BiSb₃SeTe₅, neutral v_Sb defect (site 3 of 3) in a sheet, 20 atoms per supercell, pure elements as reference
functional: LDA
remark: doubtful: it includes the strain energy of another functional's geometry
E_f: 1.68 eV